Calculated properties

orthorhombic C1 P1 Ru1 (space group Pmm2) by revTPSS -> DOS near E_F (about ±0.2 eV) 0.440 states/eV per atom
PbCdS2 (space group Cm) by r²SCAN+rVV10 -> DOS near E_F (about ±0.2 eV) 0.028 states/eV per atom
tetragonal Hg1 Ni1 Si4 (space group P4/mmm), at 6 GPa by revTPSS -> DOS near E_F (about ±0.2 eV) 0.423 states/eV per atom
orthorhombic Ag1 Au2 Sn1 (space group Pmm2), +3.6% uniaxial strain along [010] by PBEsol -> DOS near E_F (about ±0.2 eV) 0.284 states/eV per atom
ordered W0.5Mo0.5Te2, two-dimensional structure by LDA (VWN) -> DOS near E_F (about ±0.2 eV) 0.167 states/eV per atom
orthorhombic Al4 Co1 Cu2 Ir1 (space group Cmm2), +2.25% uniaxial strain along [010], other dimensions held by PBE -> DOS near E_F (about ±0.2 eV) 0.092 states/eV per atom, elastic strain energy 5.999 meV atom⁻¹, uniaxial stress (+ tensile, − compressive) 6.358 GPa
tetragonal Al1 Co2 Fe1 (space group P4/mmm) by PBE (remark: doubtful) -> DOS near E_F (about ±0.2 eV) 0.286 states/eV per atom, electron spin polarization in an energy window around E_F 40.20 %
Ru2Pt (space group R32) by vdW-DF -> DOS near E_F (about ±0.2 eV) 1.251 states/eV per atom